Calculated properties

Within r2SCAN+rVV10, Zr₃NbTe₈ (R3̄m, rhombohedral) is found to have a states at the Fermi level per eV per atom of its element (Zr 4d) of 0.50, a states at the Fermi level per eV per atom of its element (Nb 4d) of 1.50, a states at the Fermi level per eV per atom of its element (Te 5s) of 0.007 and a states at the Fermi level per eV per atom of its element (Te 5p) of 0.16.
RuIrGe₂ (Pmc2₁, orthorhombic) was studied in r2SCAN, where its states at the Fermi level per eV per atom of its element (Ru 4d) equals 0.49, its states at the Fermi level per eV per atom of its element (Ir 5d) equals 0.36, its states at the Fermi level per eV per atom of its element (Ge 4s) equals 0.022 and its states at the Fermi level per eV per atom of its element (Ge 4p) equals 0.13.
Within r2SCAN, SrLa₃Ir (Imma, orthorhombic) is found to have a states at the Fermi level per eV per atom of its element (Sr 4d) of 0.81, a states at the Fermi level per eV per atom of its element (La 5d) of 1.26, a states at the Fermi level per eV per atom of its element (La 4f) of 0.11 and a states at the Fermi level per eV per atom of its element (Ir 5d) of 0.13.
Within r2SCAN, CaAgGa (Pnma, orthorhombic) is found to have a states at the Fermi level per eV per atom of its element (Ca 3d) of 0.37, a states at the Fermi level per eV per atom of its element (Ag 4d) of 0.059, a states at the Fermi level per eV per atom of its element (Ga 4s) of 0.038 and a states at the Fermi level per eV per atom of its element (Ga 4p) of 0.72.
Within r2SCAN, Tm6Co30P19 (P-6) is found to have a states at the Fermi level per eV per atom of its element (Tm 5d) of 0.25, a states at the Fermi level per eV per atom of its element (Co 3d) of 0.44 and a states at the Fermi level per eV per atom of its element (P 3p) of 0.13.
Within r2SCAN, Co4Ni15Ir (P4/mmm) is found to have a states at the Fermi level per eV per atom of its element (Co 3d) of 1.07, a states at the Fermi level per eV per atom of its element (Ni 3d) of 0.94 and a states at the Fermi level per eV per atom of its element (Ir 5d) of 0.91.
Within r2SCAN, Cu₈Si (I4/mmm, tetragonal) is found to have a states at the Fermi level per eV per atom of its element (Cu 3d) of 0.099 and a states at the Fermi level per eV per atom of its element (Si 3p) of 0.49.
Within r2SCAN, Sc₄RhPd₂ (R3̄m, rhombohedral) is found to have a states at the Fermi level per eV per atom of its element (Sc 3d) of 0.41, a states at the Fermi level per eV per atom of its element (Rh 4d) of 0.089 and a states at the Fermi level per eV per atom of its element (Pd 4d) of 0.090.